DFT results

## TaNb3Zn4 (I4mm)
r2SCAN+D3(BJ)+SOC results
theoretical band gap E_g: 0.0 eV